First-principles data

Crystal	Space group	Method	Result
NaCaTmBr₆	No. 163	r2SCAN+rVV10	effective mass of holes in the a–b plane 7.0 m_e; m_h* (∥ c) 0.76 m_e
C₇H₇BrN₂S	No. 2	r2SCAN+rVV10	m*_h (5° off [101]) 3.4 m_e; m*_h (21° off [11̄1̄]) 9.4 m_e; m*_h (8° off [110]) 16 m_e
Sb₂O₃ (antimony trioxide)	No. 12	r2SCAN+rVV10	m_h* along b 0.44 m_e; m*_h (26° off [101]) 1.8 m_e; m*_h (21° off [101̄]) 7.4 m_e
Sr₃H₅At	No. 63	r2SCAN meta-GGA	a-axis hole mass m_h,a 0.63 m_e; m_h* (∥ c) 0.79 m_e; m_h* along b 4.8 m_e
RbSnVBr₆	No. 149	r2SCAN+U+rVV10	effective mass of holes in the a–b plane 10 m_e
C4H3N5	P21/c	r2SCAN+rVV10	m_h* along b 8.2 m_e; effective mass of holes at 19° to the bc-plane normal 16 m_e
CaIn₂Te₄	No. 97	r2SCAN+rVV10	effective mass of holes in the a–b plane 0.59 m_e; m_h* (∥ c) 0.72 m_e
RaY₂PdO₅	No. 127	r2SCAN meta-GGA	effective mass of holes in the a–b plane 3.6 m_e; m_h* (∥ c) 2.8 m_e
C2H8CdCl2N4S2	Pmn21	r2SCAN+rVV10	m_h* (∥ c) 1.5 m_e; m_h* along b 4.3 m_e; a-axis hole mass m_h,a 5.3 m_e
RbC2N7O6	P-1	r2SCAN meta-GGA	m*_h (4° off [110]) 6.1 m_e; m*_h (18° off [11̄0]) 34 m_e
RbSbS₃	No. 4	r2SCAN+rVV10	m*_h (21° off [101]) 1.2 m_e; m_h* along b 1.5 m_e; m*_h (9° off [101̄]) 3.5 m_e
Li₂MnWO₆	No. 146	r2SCAN+U	effective mass of holes in the a–b plane 7.6 m_e; m_h* (∥ c) 4.4 m_e
BaLaCuS₃	No. 62	r2SCAN+rVV10	m_h* (∥ c) 1.1 m_e; m_h* along b 1.6 m_e; a-axis hole mass m_h,a 3.1 m_e
Ba₃Sr₃Sb₂N₂	No. 194	r2SCAN+rVV10	effective mass of holes in the a–b plane 0.56 m_e; m_h* (∥ c) 0.22 m_e
Cs₄Au₂O	No. 12	r2SCAN meta-GGA	m_h* along b 1.9 m_e; valence-band hole effective mass at an angle of 5° to a 22 m_e
C₁₈H₁₄N₂O₄Zn	No. 15	r2SCAN+rVV10	effective hole mass m_h parallel to [101] 5.2 m_e